{"formula": "O at the Σ5 (210)[001] symmetric tilt grain boundary in fcc Ag", "case": "one solute atom per 0.75 nm²", "xc": "r2SCAN", "remark": "this method missed its lab check", "segregation energy from an interstitial site in bulk Ag (negative if bound) (most stable site) [eV]": -0.57}